Calculated properties

anatase TiO2, under 3 GPa pressure | DFT-PBEsol | min. optical phonon freq. at Γ (imag. as negative) 147.8 1/cm | average electronic part of the relative permittivity 6.708 | orientationally averaged refractive index in the long-wavelength limit 2.590 | ne − no -0.121 [observed: TiO2 (anatase, I41/amd) at ambient pressure: electronic permittivity 6.25 (single crystal, from square of refractive index), refractive index 2.55 (powder), size of the birefringence 0.0732 (at 589 nm, 298 K)]
indium gallium nitride (InGaN2) [P3m1], under uniaxial strain of +1.2% in the [0001] direction | PET-OMAD-S+D3(BJ) (machine-learned potential) | min. optical phonon freq. at Γ (imag. as negative) 99.72 1/cm
CdHgSTe [R3m] | Stillinger-Weber (force field) | min. optical phonon freq. at Γ (imag. as negative) 60.08 1/cm
intermetallic CoAg3 [P-6m2] | EAM (force field) | min. optical phonon freq. at Γ (imag. as negative) 56.75 1/cm